Task: estimate the rev-vdW-DF2 result for cyclo[CH(SiI2)CHCHCHCH]* on Si-terminated NbSi2(10-12) (remark: this method missed its lab check; a bond is so stretched that an adsorbate may be little more than its pieces; some starts fell apart, so it may be short-lived).
Answer: formation energy referenced to gas-phase HI, SiH4, CH4 and H2 2.15 eV